Computed values

formula  symmetry  system  theory  remark  result
Ir(acac)(CO)$_{2}$ adsorbed on Ir(111) precovered with 23.0 B per nm²  -  1.61 nm² cell, acac: acetylacetonate  r2SCAN+rVV10//rev-vdW-DF2  the same calculation in rev-vdW-DF2 missed its lab check on clean surfaces; the layer has a lower arrangement that the search missed; the search may have missed a lower arrangement of the layer  ΔE$_{ads}$ (negative for stable adsorption) -2.83 eV
amorphous In-Ga-Zn oxide (In:Ga:Zn = 1:3:2)  -  H atom (neighbours Ga at 1.69 Å (which has 3 O), Ga at 1.73 Å (3 O); nearest O at 2.63 and 2.64 Å) at an O vacancy holding one H (charge 0; as H on metal; the missing O was bonded to 1 In and 2 Ga; nearest metals Ga at 1.8 Å, Ga at 2.0 Å, In at 2.4 Å, Zn at 3.3 Å and In at 3.6 Å)  r²SCAN  a learned potential made the glass; this form is never the stable one in HSE06  atomic s spin population ρ$_{s}$ in the PAW sphere 0.004 electrons
HfSiO4  I41/amd  B on Si's site next to Si on Hf's site, in its lowest form at each charge  HSE06  not checked against measurements  lowest principal value of the defect elastic dipole, q = -1, Fermi energy at the valence-band maximum (expansion positive) -28.3 eV; intermediate principal value of the force dipole tensor (elastic dipole, positive for dilation of the crystal) in the -1 charge state, E$_{F}$ at the valence band top -20.2 eV; largest principal value of the elastic dipole tensor in charge state -1 with the Fermi level at the VBM (positive for lattice expansion) -7.3 eV
tetragonal Nb$_{4}$N$_{3}$  I4/mmm  one Cl atom captured by the N monovacancy, most stable N vacancy site, Cl with 6 Nb and 8 N neighbors  RPBE on rescaled r2SCAN geometries  not checked against measurements; includes the vacancy's move to another kind of site  interstitial Cl–vacancy binding energy without zero-point correction (positive = attractive) 0.83 eV; E$_{b}$(Cl–vacancy) for interstitial Cl (positive = bound, incl. r²SCAN ZPE) 0.82 eV
amorphous phase of Al$_{2}$SiO$_{5}$  -  reaction Al-O + H2 → Al-H + H-O of one molecule with one Al-O bond, one bond chosen as representative, 1.76 Å long, coordination 4 O at the attacked Al and 3 Al at the leaving O, angles to the bond at that O 114° and 128°  r2SCAN+rVV10  barely checked against measurements; a learned potential made the glass; probably about 0.2 eV too low, to judge by coupled cluster on molecules; the search is unsure in glasses with a metal; the attacked bond doesn't fully break; a higher saddle may lie on the way  saddle-point energy (isolated molecule + pristine glass taken as zero) 2.53 eV; E$_{TS}$ − E(lowest state of the molecule beside the bond) 2.55 eV
surface reaction Mo(C$_{6}$H$_{6}$)$_{2}$(ads) → Mo(C$_{6}$H$_{6}$)(ads) + C$_{6}$H$_{6}$(ads) on NH-covered Mo(321) (10.8 NH per nm²)  -  surface cell area 1.67 nm²  optB88-vdW//rev-vdW-DF2  the same calculation in rev-vdW-DF2 missed its lab check on clean surfaces' barriers; a lower path may have been missed  transition-state energy referenced to the vapor-phase reactant 0.32 eV
Ga-Zn-O in the amorphous phase (Ga:Zn at. ratio 2:1)  -  O atom (bonded to 2 Ga and 1 Zn; 3.48 Å from the defect) at an O vacancy (charge 0; the missing O was bonded to 3 Ga; nearest metals Ga at 1.5 Å, Ga at 1.9 Å, Ga at 2.2 Å, Ga at 3.1 Å and Zn at 3.4 Å)  r²SCAN  such values missed their lab check; a learned potential made the glass; includes a lasting rearrangement of the glass; the sign means little, as η is near 1  C_Q(¹⁷O) 4.06 MHz; η$_{Q}$ 0.94
c-silicon  -  substitutional chromium, neutral charge state, spin magnetic moment 2 μ$_{B}$  HSE06 (partly with r2SCAN force constants) + T-matrix  not checked against measurements; leaves out scattering by the defect's spin or reorientation; from a small supercell, whose images affect the defect strongly  lowest frequency of resonant phonon scattering, identified from phase shifts, sharp or broad 2.6 THz